a free-standing (100) film of 6 cation layers cut from polar orthorhombic (Pca21) Hf0.5Zr0.5O2, polar axis c, Hf and Zr in alternate planes, with 1 H2O taken up on each face per 26 Å² cell by r2SCAN+rVV10 (remark: not checked against measurements; sensitive to the arrangement of H) => E_vac at the face with positive polarisation charge referenced to E_vac at the face with negative polarisation charge -0.21 eV, ionization energy shift with respect to the bare film (referenced to the bulk band edge, average of both faces) -0.69 eV
a free-standing (111) film of 5 cation layers cut from polar orthorhombic (Pca21) ZrO2, polar axis c, with 4 HF taken up on each face per 46 Å² cell by PBEsol on r2SCAN+rVV10 geometries (remark: not checked against measurements; some molecules are loosely bound and turn easily; sensitive to the arrangement of H) => E_vac at the face with positive polarisation charge referenced to E_vac at the face with negative polarisation charge -2.09 eV